Computed values

crystal; symmetry; system; theory; mean electron mass [electron masses]
Ba5TaSb3O15; P3m1; -; r2SCAN; 0.44
C4OS5; Pc; at 8 GPa; HSE12s; 1.28